With HSE12, we obtain for the (110) surface of beta-PtO2 (space group Pnnm) (6.4 Å film) a CBM depth below vacuum of 6.81 eV.
With DFT-PBEsol, we obtain for a (001) film of BiF2Cl (about 14 Å thick (on the ordered crystal's own axes)) a CBM depth below vacuum of 4.67 eV.
With DFT-r2SCAN, we obtain for AcOH (110) (space group F-43m, no. 216) (6.2 Å film) a CBM depth below vacuum of 0.67 eV.
Calculations on a sheet of Te2Se (space group R3m, no. 160) (2 layers) with vdW-DF-C09 (remark: doubtful) yield a CBM depth below vacuum of 5.47 eV.
With DFT-PBEsol, we obtain for anatase hafnium(IV) oxide (110) (space group I41/amd, no. 141) (8.4 Å film) a CBM depth below vacuum of 2.48 eV. Measurements on HfO2 (phase not stated) find an electron affinity of 2.7 eV.
With DFT-r2SCAN, we obtain for a neutral Co vacancy in a sheet of CoFCl (36-atom cell) (remark: doubtful: it relaxed to a cell whose proportions differ from the given one's by over 8%) a CBM depth below vacuum of 6.83 eV.
With DFT-PBEsol, we obtain for RbAlS2 (110) (space group Ama2, no. 40) (7.8 Å film) a CBM depth below vacuum of 2.81 eV.
With DFT-r2SCAN, we obtain for GaAlS3 (010) (space group Pnma, no. 62) (3.6 Å film) a CBM depth below vacuum of 3.71 eV.
Calculations on KLiZnTe2 (100) (space group C2/m, no. 12) (18.0 Å film) with DFT-HSE06 yield a CBM depth below vacuum of 2.24 eV.
Calculations on a sheet of SbAsTe3 (space group Pnma, no. 62) (3 layers) with DFT (LDA) yield a CBM depth below vacuum of 4.42 eV.
Calculations on AgIBr2 (100) (space group C2/m, no. 12) (11.0 Å film) with rMGGAC yield a CBM depth below vacuum of 4.82 eV.
Calculations on Mg2SnSiP4 (100) (space group I-4, no. 82) (14.5 Å film) with DFT-HSE06 yield a CBM depth below vacuum of 3.63 eV.
Calculations on a (11-20) film of ScInS2 (about 7 Å thick (on the ordered crystal's own axes)) with HSEsol yield a CBM depth below vacuum of 3.89 eV.
Calculations on a sheet of SnPt3S4Se4 (space group Cm, no. 8) (1 layer) with r2SCAN+D3(BJ) (remark: doubtful) yield a CBM depth below vacuum of 4.76 eV.
Calculations on a sheet of CuGeO3 (space group C2/m) (1 layer) with HSE06+D3 (remark: not the ground state) yield a CBM depth below vacuum of 4.63 eV.
Calculations on a (010) film of MgCd4Se5 (about 9 Å thick ({110} on the underlying cubic axes), with Te for the outermost Se) with DFT-PBEsol yield a CBM depth below vacuum of 3.92 eV.